Simulation summary

Compound; Space group; Functional; Remark; Energy of mixing from PtBi2 and PtSb2 in the Pa-3 structure [meV/atom]
Pt4BiSb7; R3; vdW-DF-cx; doubtful: it includes the strain energy of another functional's geometry; 6.200